DFT results

1. bulk tetragonal (P4mm) PbTiO3, at -1% biaxial strain in its (001) plane: PBEsol on r2SCAN+rVV10 geometries (remark: not checked against measurements) optical permittivity normal to (001) 6.59